LAK on r²SCAN geometries gives β-Ga2O3:Ge (C2/m) with [Ge] = 1.6×10²¹ cm⁻³ (4.17% of the Ga sites) (periodic array of neutral dopants, site beside 4 O, at the undoped r2SCAN lattice, site symmetry m, no spin-orbit coupling) (remark: not checked against measurements; another form is close in energy, and other methods may prefer it) a ratio of doped to pristine band group velocity at the Fermi level, with supercell folding corrected for of 1, a Fermi-surface spectral weight of the unfolded band of 94 %, a Ge contribution to the band at the Fermi level of 5.9 % and a replaced-atom character of the undoped band at the Fermi surface of 2.1 %.